Simulation summary

LuAlB2O6 [R-3]; PBEsol; lowest ω_opt(Γ) (< 0 if imaginary) 136.1 cm^-1; mean electronic dielectric constant ε_∞ 3.432; polarization-averaged long-wavelength refractive index 1.853; refractive index difference n_e − n_o -0.084
TiIrP [F-43m], external pressure of 2 GPa; SevenNet-0 (machine-learned potential); lowest ω_opt(Γ) (< 0 if imaginary) 162.0 cm^-1
HfZrTiTeS5 [P1]; r2SCAN+D3(BJ); lowest ω_opt(Γ) (< 0 if imaginary) 62.29 cm^-1
Ag2CuTaTe4 [P-42m], external pressure of 6 GPa; r2SCAN; lowest ω_opt(Γ) (< 0 if imaginary) 32.91 cm^-1; mean electronic dielectric constant ε_∞ 9.175; polarization-averaged long-wavelength refractive index 3.029
L12 PtCu3, ε_biax = +1.2% in the (001) plane; HSE06; lowest ω_opt(Γ) (< 0 if imaginary) 133.6 cm^-1
MnAl5 [P-62m], ε_biax = +0.5% in the (0001) plane; vdW-DF3-opt1; lowest ω_opt(Γ) (< 0 if imaginary) 161.7 cm^-1
LaAgOSe [P4/nmm], +2% [001] uniaxial strain, lateral dimensions fixed; PBEsol; lowest ω_opt(Γ) (< 0 if imaginary) 41.65 cm^-1
CuAg [P-6m2], constrained to the PdAg lattice; SevenNet-0 (machine-learned potential); lowest ω_opt(Γ) (< 0 if imaginary) 67.69 cm^-1
LiVN2 [I-42d]; HSE06; lowest ω_opt(Γ) (< 0 if imaginary) 282.1 cm^-1
MgIn [P4/mmm]; PBEsol; lowest ω_opt(Γ) (< 0 if imaginary) 136.2 cm^-1
Zn2Sc3InO8 [R-3m], constrained to the Zn2Al3InO8 lattice; PBEsol; lowest ω_opt(Γ) (< 0 if imaginary) -60.36 cm^-1; mean electronic dielectric constant ε_∞ 4.550; polarization-averaged long-wavelength refractive index 2.133; refractive index difference n_e − n_o 0.031
BiGaO3 [Cm], at 12 GPa; PBEsol; lowest ω_opt(Γ) (< 0 if imaginary) 59.07 cm^-1; mean electronic dielectric constant ε_∞ 6.156; polarization-averaged long-wavelength refractive index 2.481
ordered SrMg0.5Zn0.5 [P4mm]; HSE06; lowest ω_opt(Γ) (< 0 if imaginary) 53.39 cm^-1
ordered Sr0.5Ca0.5Sb2 [P-1], ε_biax = +0.5% in the (001) plane; r2SCAN; lowest ω_opt(Γ) (< 0 if imaginary) 44.08 cm^-1
titanium tritelluride [P4/mmm]; PBEsol; lowest ω_opt(Γ) (< 0 if imaginary) 49.19 cm^-1
ordered Mg0.25Hg0.5Zn0.25Se [R3m], +0.8% [0001] uniaxial strain; r2SCAN; lowest ω_opt(Γ) (< 0 if imaginary) 19.82 cm^-1